Task: estimate the HSE result for the Sb_Ga^{×} defect (site 4 of 6) in Ga6P4AsSb (Pm, #6) (24-site supercell, all Δμ = 0 relative to the elemental phases) (remark: doubtful: it includes the strain energy of another functional's geometry).
Answer: formation enthalpy 2.8 eV

Q: What does PBEsol+D3(BJ) give for In4TeSe2S (Pm)?
A: The m_h* (harmonic average over directions) is 0.155 mₑ.

Q: What does OFR2 give for Ni2Pt3PdFe3 (Cm, #8)?
A: The total magnetic moment per atom is 1.3 μ_B/atom.

Q: What does HSEsol give for ZnAu3 (P-6m2, #187)?
A: The computed energy band gap is 0.0 eV.

Q: What does HSE give for the Pt_Ir defect in Ir4ZrMg3 (P4/mmm, #123) (substitution level 1/16)?
A: The near-Fermi-level density of states (DOS, window half-width ≈ 0.4 eV) is 0.260 states/eV per atom.

Task: estimate the r²SCAN result for a Ga5PAs2Sb2(100) slab (I-4m2, #119) (4.1 Å thick layer).
Answer: γ_surf 0.5 J m⁻²

Q: What does SevenNet-l3i5 (machine-learned potential) give for an AgSc3Mg4(110) slab (P4/mmm, #123) (9.8 Å thick layer)?
A: The γ_surf is 0.8 J m⁻².

Task: estimate the DFT-LDA result for a SnV7(100) slab (I4/mmm, #139) (4.3 Å thick layer).
Answer: near-Fermi-level density of states (DOS, window half-width ≈ 0.2 eV) 1.164 states/eV per atom

Task: estimate the GGA-PBEsol result for Cd2Zn3Se2Te3 (Cm).
Answer: speed of sound (shear waves, polycrystal) 1.887 km/s and Debye temperature Θ_D from the average sound velocity 207.6 K

Q: What does rVV10 give for the S_Se defect (next to 2 Mo and 1 Ta) in MoTaSe4 (Pmma, #51) (substitution level 1/16)?
A: The near-Fermi-level density of states (DOS, window half-width ≈ 0.4 eV) is 0.584 states/eV per atom.

Task: estimate the r²SCAN result for the Hf_Ta defect in Mn2TaGe (P4/mmm, #123) (substitution level 1/8) (remark: doubtful: the average over energy may be far from the value at the Fermi level itself, and can even change the other way).
Answer: spin polarization near the Fermi level -71.90 %

Task: estimate the HSE result for the Ge_In defect in InSc3C (R-3m, #166) (substitution level 1/7).
Answer: near-Fermi-level density of states (DOS, window half-width ≈ 0.4 eV) 0.177 states/eV per atom

Task: estimate the r²SCAN result for the Ti_Ge^{×} defect in VTiGe (I4/mmm, #139) (30-site supercell, all Δμ = 0 relative to the elemental phases).
Answer: formation enthalpy 3.6 eV

Q: What does PET-MAD-S 1.6 (machine-learned potential) give for LiAlS2 (I-42d)?
A: The enthalpy of formation is -1.5 eV/atom.

Task: estimate the HSE result for Al substituting for Co in C15 TiCo2 (Fd-3m) (1 in 16).
Answer: near-Fermi-level density of states (DOS, window half-width ≈ 0.4 eV) 0.841 states/eV per atom

Task: estimate the MACE-MPA-0 (machine-learned potential) result for the V_Ba^{×} defect (site 2 of 2) in Ru2Ba3LiO9 (P-3m1, #164) (30-site supercell, all Δμ = 0 relative to the elemental phases).
Answer: formation enthalpy 7.0 eV

Task: estimate the HSE result for Cu substituting for Fe in FeIr7 (I4/mmm) (1 in 4) (remark: doubtful: it includes the strain energy of another functional's geometry).
Answer: energy of substitution 1.3 eV

Q: What does GGA-PBEsol give for an In2CuLa(001) slab (Cmcm, #63) (10.9 Å thick layer)?
A: The near-Fermi-level density of states (DOS, window half-width ≈ 0.2 eV) is 0.699 states/eV per atom.

Task: estimate the MS1 result for a MoVP2(10-10) slab (P-3m1, #164) (10.9 Å thick layer).
Answer: near-Fermi-level density of states (DOS, window half-width ≈ 0.2 eV) 0.615 states/eV per atom

Task: estimate the r²SCAN result for a thin film exposing the (010) face of PbS2 (thickness ≈ 10 Å, Mn substituted for the outermost Pb).
Answer: ionization potential (IP) 4.8 eV

Task: estimate the GGA-PBEsol result for a neutral Zn-on-Ca antisite in Ca2MgZn3 (P63/mmc) (36-atom cell, from the pure elements).
Answer: formation enthalpy 0.7 eV

Q: What does r²SCAN+SOC give for the Nb_W defect (next to 12 V and 2 W) in W3V13 (Amm2, #38) (substitution level 1/6)?
A: The near-Fermi-level density of states (DOS, window half-width ≈ 0.4 eV) is 1.385 states/eV per atom.

Q: What does r²SCAN give for the P_As defect in Sc5As4S (I4/m, #87) (substitution level 1/16)?
A: The lattice parameter along the a axis is 8.567 Å, the c is 5.417 Å, the ⟨d⟩ from the doped site to its 6 NNs is 2.667 Å and the relative variation of the volume per atom is -0.420 %.

Task: estimate the r²SCAN result for the V_Sc^{×} defect in Ir5Sc2B2Si (P4/mbm, #127) (periodic cell with 40 atoms).
Answer: average outward breathing displacement of the defect's nearest neighbours -0.018 Å and maximum displacement of a host atom from its unrelaxed position 0.122 Å